Calculated properties

crystal  space group  case  method  remark  result
Ag2Al2STeSe2  C2  -  TASK  -  directional harmonic mean hole mass ⟨1/m_h*⟩⁻¹ 0.580 m_e
Sr2SeH2  I4/mmm  -  r2SCAN meta-GGA  -  lowest zone-centre optic mode frequency (negative when imaginary) 98.98 cm-1; average high-frequency dielectric constant 4.556; long-wavelength refractive index n_∞ averaged over polarisation directions 2.134; linear birefringence (e-ray index minus o-ray index) 0.002
MgZrAuZn  F-43m  -  r2SCAN meta-GGA  -  lowest zone-centre optic mode frequency (negative when imaginary) 99.18 cm-1
L10 titanium aluminide  -  -1% uniaxial strain along [001]  r2SCAN meta-GGA  -  lowest zone-centre optic mode frequency (negative when imaginary) 283.6 cm-1
CdBe3S3Se  Pmm2  +3% uniaxial strain along [100]  HSE06 hybrid DFT  -  calculated energy band gap 3.48 eV
TaHfWMo  #216  -  DFT-LDA  -  DOS near E_F (about ±0.2 eV) 1.064 states/eV per atom; mean Fermi velocity ⟨v_F⟩ 5.866 10⁵ m/s
delafossite LaCuO2  -  -2.4% biaxial strain in the (0001) plane  r2SCAN meta-GGA  -  lowest zone-centre optic mode frequency (negative when imaginary) 116.8 cm-1
Cu4P  I4/m  -  r2SCAN meta-GGA  without LO-TO splitting  top zone-centre optical mode 224 cm-1
KSnH  P21/m  -  r2SCAN meta-GGA  -  lattice parameter a 5.432 Å; unit-cell parameter b 4.618 Å; cell parameter along the c axis 7.128 Å; D_calc 3.186 g/cm^3; average nearest-neighbour interatomic distance 2.107 Å; lattice parameter β (conventional cell) 112.2 degrees
Sr4Sb2O  I4mm  -  r2SCAN meta-GGA  -  lowest zone-centre optic mode frequency (negative when imaginary) 56.41 cm-1; average high-frequency dielectric constant 7.155; long-wavelength refractive index n_∞ averaged over polarisation directions 2.675
HfPt2S6  C2/m  -  SCAN+rVV10  -  ΔH_f -0.95 eV per atom
LaBr2Cl  #63  -  DFT (PBEsol)  -  incompressibility 14 GPa